First-principles data

We ran binary-encounter-Bethe (BEB) theory on Hartree-Fock orbitals with an ωB97M-V threshold on gaseous HfH2Cl2 (name: dichlorodihydridohafnium) (remark: not checked against measurements; Hartree-Fock's electronic state may differ from DFT's) and found that its total electron-impact ionization cross section at 12 eV is 0.0907 Å², its total electron-impact ionization cross section at 15 eV is 1.24 Å², its total electron-impact ionization cross section at 20 eV is 4.20 Å², its total electron-impact ionization cross section at 30 eV is 7.75 Å², its total electron-impact ionization cross section at 50 eV is 10.3 Å² and its total electron-impact ionization cross section at 70 eV is 10.8 Å².
We ran r2SCAN on MoSi2 (molybdenum silicide) (space group I4/mmm, No. 139) (C11b structure, [100] tension at a constant hydrostatic pressure of 8 GPa, other stress components relaxed, stress and strain relative to the hydrostatic state) and found that its lowest phonon frequency at 10% tensile strain (small-supercell wavevectors, translational modes excluded, negative if imaginary) is 4.26 THz and its lowest phonon frequency at 12.5% tensile strain (small-supercell wavevectors, translational modes excluded, negative if imaginary) is 2.95 THz.
We ran r²SCAN on HSE06 geometries on the nitrogen vacancy complexed with a carbon atom occupying a nitrogen lattice site in wurtzite AlN (space group P63mc, No. 186) (charge +3, spin 1/2, about Cs symmetry, nucleus: Al with 3 N at 1.87 to 1.88 Å and 1 C at 2.08 Å, 2.08 Å from the atom with the most spin, mean of 2 alike) (remark: the isotropic part lacks core polarization) and found that its a_iso(²⁷Al) is 15.0 MHz and its axial hyperfine coupling constant b of ²⁷Al with A∥ = a + 2b is 11.1 MHz.
We ran PBEsol on r²SCAN+rVV10 geometries on a wurtzite-structured Al0.67Sc0.33N(0001) thin film with boron-terminated ZrB2(0001) top and bottom electrodes shorted together (8-cation-layer monodomain film, minority cations ordered in zigzag chains, sharp interfaces, AlB2-structure ZrB2 electrodes strained to the film lattice) (remark: the same calculation in r2SCAN+rVV10 missed its lab check; includes any change in the interface's bonding) and found that its ΔφBn on switching P from pointing toward the electrode to pointing away from it is -1.03 eV.
We ran r2SCAN on amorphous indium gallium oxide (1:2 In:Ga) with one O replaced by F (charge +1, as a fluoride ion, with F bonded to Ga at 1.83 Å) (remark: a learned potential made the glass) and found that its highest defect-mode frequency in the harmonic, fixed-host approximation is 477 cm^-1 and its atoms-in-molecules (AIM) charge on that fluorine atom is -0.78 e.
When a surface Hf atom (bonded to 6 O, and to N of the adsorbate; 3.2 Å below the adsorbate-free surface's top heavy atom) beside intact adsorbed SiMe3(NMe2) on amorphous HfO2 surface at a coverage of 6.7 OH per nm² (areal coverage of 0.84 per square nanometer) is calculated with r²SCAN ΔSCF on r²SCAN+rVV10 geometries (remark: its lab check passed, but had no case like this; one small patch, and a learned potential made the glass; its calibration, in a metal, may not carry over; less sure for a transition metal in a compound), the EB(Hf 4f7/2) (adsorbate-free surface E_vac = 0, calibrated to one experimental line) is 20.80 eV.
We ran DD-PBE0 on HSE06 geometries on a fluorine atom occupying a carbon lattice site in 4H-SiC (4H polytype, charge 0, spin 1/2, on the quasi-cubic site of C, about Cs symmetry, nucleus: Si with 4 C at 1.87 to 1.89 Å, 3.33 Å from the atom with the most spin) (remark: the isotropic part lacks core polarization) and found that its Si-29 contact hyperfine constant is -40.1 MHz and its anisotropic ²⁹Si hyperfine constant b (A∥ = a + 2b) is -3.57 MHz.
When the etch step (*N)3SiF + HF(g) + NH3(g) → (*N)2SiF2 + *NH + NH3(g) (HF breaking the Si-N back bond, with NH3 as the proton's relay) on amorphous Si3N4 with 4.3 F and 4.3 NH per nm² (at the Si that starts bonded to F at 1.58, N at 1.73, N at 1.77 and N at 1.80 Å, whose 1.80 Å bond breaks, 1.16 nm² cell) is calculated with HSE06-D3(BJ)//r²SCAN+rVV10 (remark: one patch of a glass that a learned potential made; one site of one small amorphous model; the surface is metastable, as it has a lower form), the theoretical electronic gap of the starting thin slab model, counting surface states is 4.97 eV, the position of the slab's highest filled level prior to reaction, with the vacuum level set to zero is -6.93 eV and the energy of the lowest unoccupied state of the initial slab, referenced to vacuum is -1.96 eV.
When the etch reaction CoCl2(s) + 2 CH3CN(g) → CoCl2(CH3CN)2(g) of CoCl2(s) (space group R-3m) is calculated with RPBE//r²SCAN+rVV10 (remark: only r2SCAN+rVV10 has a lab check's verdict), the overall reaction energy, normalized per atom removed is -0.52 eV.
When wurtzite AlN alloyed with Zn and W at 25% and 8.33% of the cation sites, respectively (cell and ions relaxed to zero stress, single Al32Zn12W4N48 SQS cell) is calculated with HSE06 (remark: this method missed its lab check), the theoretical VBM–CBM gap (counting any defect levels) is 1.33 eV.
We ran r²SCAN with semicore states on an O atom (bonded to 4 In at 2.14 to 2.25 Å) in amorphous In-Zn mixed oxide with a molar In-to-Zn ratio of 2:1 (quenched structure 2, no defects) (remark: such values missed their lab check; a learned potential made the glass) and found that its ¹⁷O quadrupolar coupling constant C_Q is -1.86 MHz.
When an O atom (bonded to 1 In, 1 Ga and 1 Zn; to 1 In, 1 Ga and 2 Zn without the defect; 2.23 Å from the defect) at an O vacancy (charge 0; the missing O was bonded to 1 In, 2 Ga and 1 Zn; nearest metals Ga at 1.7 Å, Zn at 1.8 Å, In at 2.4 Å, Ga at 2.5 Å and Ga at 3.4 Å) in low-density a-InGaZnO4 (ρ = 5.53 g/cm³) is calculated with r2SCAN (remark: such values missed their lab check; a learned potential made the glass), the ¹⁷O quadrupolar coupling constant C_Q is 5.00 MHz and the asymmetry parameter η of the electric field gradient tensor is 0.86.
We ran ωB97M-V//ωB97X-D3(BJ) on gaseous MoCl3(PMe3)2 (name: trichlorobis(trimethylphosphine)molybdenum) and found that its Mo 4d contribution to the orbital occupied by the extra electron at the optimized anion geometry is 72 %, its C 2p contribution to the orbital occupied by the extra electron at the optimized anion geometry is 7 %, its Cl 3p contribution to the orbital occupied by the extra electron at the optimized anion geometry is 6 %, its P 3p contribution to the orbital occupied by the extra electron at the optimized anion geometry is 5 %, its excess-electron orbital weight outside the occupied free-atom shells (relaxed anion) is 5 % and its √⟨r²⟩ of the excess-electron orbital at the anion's equilibrium structure is 1.8 Å.
We ran PBEsol on a periodic (001) heterostructure of rutile-structured TiO2 and GeO2 (alternating 5 and 1 cation planes, zero stress) (remark: not checked against measurements) and found that its E − [0.833 E(rutile TiO2) + 0.167 E(rutile GeO2)] is 37.2 meV per formula unit.
We ran rev-vdW-DF2 on the reaction SiH3SiH2SiH2* → SiH3SiH2* + SiH2* on Si-terminated Mo3Si(110) (remark: further bonds break past the saddle) and found that its Si–Si separation in the transition state of the bond undergoing scission is 2.68 Å, its transition-state imaginary-mode wavenumber with immobile slab atoms, sign dropped is 70 cm^-1, its net Bader charge on the adsorbate in the activated complex is -0.57 e and its ZPVE correction to the forward barrier height is -0.06 eV.
When Cu at an Zr site in a-Zr41Si11N48 (site average) is calculated with r2SCAN (remark: a learned potential made the glass), the Cu Bader charge is 0.44 e, the volume assigned to copper by Bader partitioning of the charge density is 13.5 Å3, the μ(Cu) is 0.0 μB and the first-neighbour distance of the Cu atom is 1.98 Å.
We ran PBEsol on GaN (wurtzite), Y content 16.7% of cation sites (zero stress, single Ga40Y8N48 SQS, monodomain state) (remark: not checked against measurements) and found that its piezoelectric stress constant e33 is 1.35 C m⁻², its piezoelectric stress constant e31 is -0.57 C m⁻², its piezoelectric stress constant e15 is -0.34 C m⁻² and its effective e31 of a clamped film is -1.13 C m⁻².
When the aqueous cleavage of the In-O bond of In(OH)2(H2O)-OGa(OH)2(H2O) (a cluster model of an oxide of In, Ga, Zn or Sn, such as IGZO or ITO) by HCl (3 extra explicit H2O, [preassociated etchant] = 1 M, via initial coordination of the entering group to the metal) is calculated with ωB97M-V/SMD//B3LYP-D4 (remark: this method missed its lab check; includes the metal's uptake of water; the metal may hold too few waters; forms with a further bridge, which can be much lower, were left out), the electronic energy of the pre-reaction complex with respect to the separated reactants is -163.6 kJ/mol, the electronic energy of TS1 (In–Cl bond formation) relative to the isolated reactants is -131.4 kJ/mol, the ΔEel of the intermediate vs. separated reactants (scissile bond intact, new non-aqua ligand on the metal) is -182.2 kJ/mol, the Eel(TS2, In–O cleavage) − Eel(separated reactants) is -144.2 kJ/mol and the electronic energy of the product complex relative to the isolated reactants is -148.8 kJ/mol.
When the gas-phase reaction HfCl3(NiPr2) → HfCl3(NHiPr) + propene is calculated with r²SCAN-D4//PBE0-D3(BJ) (remark: not checked against measurements), the Δ‡H at 298 K (one step) is 251.4 kJ/mol.
When polar orthorhombic (Pca2_1) ZrO2, Sn on 3.12% of cation sites, uncompensated O vacancies on 1.56% of O sites (σ = 0, Zr31SnO63 SQS (one configuration), monodomain, direction 1 = longest axis, direction 3 = +P defined from the fluorite structure) is calculated with r²SCAN+rVV10 (remark: not checked against measurements), the C44 is 83 GPa, the C55 is 83 GPa and the C66 is 116 GPa.
We ran optB88-vdW//rev-vdW-DF2 on IrCp(CO) adsorbed on Si-terminated IrSi(011) (axes b < a < c) (remark: the same calculation in rev-vdW-DF2 missed its lab check; some starts fell apart, so it may be short-lived) and found that its formation energy ΔEf with respect to solid iridium and gaseous CH4, H2O and H2 is 6.50 eV.
When gaseous WOF⁻ (triplet, anion of: fluorooxotungsten) is calculated with B2GP-PLYP-D3(BJ)//ωB97X-D3(BJ) (remark: the singlet is spin-contaminated, so the true gap is probably about twice this; a ground state's spin is unsure), the triplet-to-singlet electronic energy change is 0.27 eV.
When the etch step (*O)3Si(OH) + HCl(g) → (*O)2SiCl(OH) + *OH (HCl breaking the Si-O back bond) on a-SiO2 with a free-OH surface coverage of 1.4 groups/nm² (Si site, reactant r(Si-O) = 1.62, 1.64, 1.64, 1.66 Å, rupture of the 1.66 Å bond, A_cell = 1.45 nm²) is calculated with RPBE//r²SCAN+rVV10 (remark: not checked against measurements; one patch of a glass that a learned potential made; one site of one small amorphous model; other bonds change too; the surface is metastable, as it has a lower form), the E_rxn (product minus isolated reactants) is -0.97 eV.
We ran rev-vdW-DF2 on decomposition of adsorbed CH3C to adsorbed CH3 and adsorbed atomic carbon on Al/Sc-terminated Al3Sc(111) and found that its C–C separation in the transition state of the bond undergoing scission is 2.17 Å, its transition-state imaginary-mode wavenumber with immobile slab atoms, sign dropped is 508 cm^-1, its net Bader charge on the adsorbate in the activated complex is -2.50 e and its ZPVE correction to the forward barrier height is -0.09 eV.
When P42/nmc-phase Hf0.5Zr0.5O2 with 1.56% O-site vacancies left uncompensated (εxx = εyy = 0% referred to the polar phase's (001) plane, this phase's own lowest-energy orientation, one SQS realization, Hf16Zr16O63) is calculated with LDA (remark: not checked against measurements), the direction-averaged optical permittivity is 5.60.
We ran transition-state theory on rev-vdW-DF2 on r²SCAN+rVV10 geometries on one HF molecule in a-SiCN:H (39 at.% H, Si36N22C28H54) (remark: not checked against measurements; the glass is a bond-switching model; may hold only below about 10^-1 Pa; for the intact gas, which may also react with the glass; uncertain by an order of magnitude or more; a real film may be far more permeable; in some cells a lower path may be missing, or the barrier is only a lower bound for its path, or the top is approximate, as no saddle converged, or what the saddle joins is unconfirmed) and found that its log10 of the permeability coefficient in mol/(m·s·Pa) at infinite dilution and 25 °C, median over 5 simulation cells is -12.8.
When thermal ALD of CuAl2 on Al-terminated θ-CuAl2(001) from Cu(P(CH3)3)Cp, then Al(CH3CH(CH2)CH3)3 (doses: 10 Pa for 2 s then 100 Pa for 10 s, with 5 s purges) is calculated with a mean-field microkinetic model on RPBE//rev-vdW-DF2 (worse than guessing on published processes) (remark: this model missed its lab check; the precursor already loosens a ligand as it lands; the model has no sink for the precursor's carbon, so any that stays limits growth; saturation is unsure, as dense layers rebuild the surface; no growth of CuAl2, with solid C favoured; that may be false, as this functional puts deposition too far uphill), the net GPC (Al, 300 °C) is 0.00 atoms/nm² and the net GPC (Cu, 300 °C) is 0.00 atoms/nm².
We ran ωB97X-D3(BJ) on the pre-reaction complex of the gas-phase protolysis ZrF4 + CH3OH → Zr(CH3O)F3 + HF (spin singlet) and found that its interatomic distance R(Zr-F) for the bond cleaved during the reaction is 1.93 Å, its Zr-F Mayer bond order (bond broken by the reaction) is 0.84, its interatomic distance R(H-O) for the bond cleaved during the reaction is 0.97 Å, its H-O Mayer bond order (bond broken by the reaction) is 0.95, its d(Zr–O) for the bond formed by the reaction is 2.34 Å and its Zr-O MBO (bond formed on reaction) is 0.26.
We ran HSE06 on r²SCAN geometries on an O atom (neighbours Ga at 1.89 Å (which has 5 O), Ga at 1.91 Å (3 O), Ga at 2.02 Å (5 O), Zn at 2.39 Å (5 O); 2.32 Å from the defect) at an O vacancy (charge +1; the missing O was bonded to 3 Ga; nearest metals Ga at 1.6 Å, Ga at 2.7 Å, Ga at 2.8 Å, Ga at 3.1 Å and Ga at 3.4 Å) in amorphous Ga-Zn oxide (Ga:Zn = 5:1) (remark: a learned potential made the glass; this form is never the stable one in HSE06) and found that its s-like net spin within the atom's PAW radius is 0.008 electrons and its p spin population ρp inside the atom's PAW sphere is 0.048 electrons.
When a nickel atom occupying a gallium lattice site in hexagonal GaN (charge 0, spin 3/2, about C3v symmetry, nucleus: N with 4 Ga at 1.95 to 1.96 Å, 4.9 Å from the atom with the most spin, mean of 6 alike) is calculated with HSE06, the isotropic ¹⁴N hfcc is 0.65 MHz, the axial part b of the ¹⁴N hyperfine interaction (A∥ = a_iso + 2b) is 0.23 MHz, the ¹⁴N nuclear quadrupole coupling constant is -0.06 MHz, the Voronoi spin population of the atom is 0.010 electrons, the spin-up minus spin-down s occupation in the atom's PAW sphere is 0.001 electrons and the p contribution to the site's PAW-sphere spin magnetisation is 0.007 electrons.
We ran rev-vdW-DF2 on the reaction MoO(PhEt)* → Mo(PhEt)* + O* on Mo(111) (PhEt: ethylbenzene) (remark: this method puts whole depositions too far uphill) and found that its reaction energy with each species adsorbed separately is -0.01 eV.
We ran B3LYP-D4/C-PCM on the fifth transition state in the aqueous cleavage of the Si-N bond of Si(SiH3)(NH2)2-NHSiH3 (a cluster model of silicon-rich nitride) by HF2⁻ (3 further explicit waters, etchant at 1 mol/L, associative path; at this point: Si-N breaks) and found that its Si-N bond distance (bond to the leaving group) is 2.619 Å and its abs(ν_imag) is 79 cm^-1.